BCl3 on the AlN(10-10) surface, terminated by F on the outermost Al and H on the outermost N, one per atom (coverage 1.08 per nm², reacted: split into BFCl2 (with F from the surface, unbound) and Cl (on Al), 1 B-Cl bond opened) was studied in RPBE-D3//r²SCAN+rVV10 (remark: not checked against measurements; other products may be lower), where its adsorption energy of the reacted state relative to the gas-phase molecule (negative if exothermic) equals -0.64 eV. adsorbed HBr on a bare β-Si3N4 (10-10) surface (coverage 0.76 per nm², reacted: split into Br (on Si) and H (on N), 1 Br-H bond opened) was studied in RPBE-D3//r²SCAN+rVV10 (remark: not checked against measurements; other products may be lower), where its adsorption energy of the reacted state relative to the gas-phase molecule (negative if exothermic) equals -3.90 eV.